When PtAl (P213) is measured, the density is 12.8 g/cm³ (X-ray). When B2 PtAl (space group Pm-3m) is calculated with DFT-r2SCAN, the density ρ is 12.79 g/cm^3, the energy relative to competing phases is 126 meV per atom, the E_coh is 5.62 eV/atom and the electronic density of states at the Fermi level N(E_F) is 0.31 per eV per atom.
When ErMgGa₃ (space group I4̄m2, no. 119) is calculated with DFT-r2SCAN, the density ρ is 6.89 g/cm^3, the energy relative to competing phases is 74 meV per atom and the electronic density of states at the Fermi level N(E_F) is 0.46 per eV per atom.
We ran DFT-r2SCAN on Li₆PCl₃ (space group P6̄m2, no. 187) and found that its formation energy is -1.50 eV/atom.
We ran r²SCAN+rVV10 on ScRuP (space group Pnma, no. 62) and found that its highest Sc-45 NQR transition frequency is 1.97 MHz.